{"formula": "(001) HgAg2GeS4 surface", "sg": "I-42m, #121", "case": "top layer a half-occupied layer of Ag, then 2 S, from the bulk band edges", "xc": "r2SCAN", "E_vac − E_VBM [eV]": 5.3}
{"formula": "tantalum aluminum carbide Ta3AlC2", "sg": "P63/mmc, #194", "case": "(10-10) surface, top layer C (out of TaC), then Ta (out of TaC) and TaAl", "xc": "r2SCAN", "surface energy γ [J/m^2]": 3.0}
{"formula": "(110) intermetallic SrAgZn surface", "sg": "Imm2, #44", "case": "top layer a half-occupied layer of Sr, then Ag", "xc": "r2SCAN", "avg. surface energy γ_s [J/m^2]": 0.77, "mean direction-averaged surface stress (tensile positive) [N/m]": 0.4}
{"formula": "Mo6SbS8", "sg": "R-3", "xc": "r2SCAN", "first-neighbor distance r(Mo–S) [Å]": 2.40, "first-neighbor distance r(Sb–S) [Å]": 2.66}
{"formula": "Nb", "case": "niobium-vacancy-assisted migration of niobium-site gallium", "xc": "r2SCAN", "ΔE_m for 3D migration [eV]": 0.77, "max. E_TS over solute jumps [eV]": 0.77, "diffusional activation energy [eV]": 3.20, "monovacancy formation energy [eV]": 2.82, "binding energy of the solute-vacancy pair (positive when bound) [eV]": 0.39}
{"formula": "CdV2O10P2", "sg": "Fdd2, #43", "case": "Vac_Cd migration, ion charge: 2, path: the easiest", "xc": "HSE06 on a learned potential's paths", "activation energy for migration [eV]": 2.87}
{"formula": "strontium magnesium nickel hydride SrMgNiH4", "sg": "P213, #198", "case": "V_Sr center", "xc": "r²SCAN with HSE06 band edges", "PL FWHM (300 K, electron capture, initial charge -1) [eV]": 0.42}
{"formula": "Fe0.25Pb0.75Pt3", "sg": "Pm-3m, #221", "case": "random-alloy phase", "xc": "r2SCAN", "volume [Å^3/atom]": 17}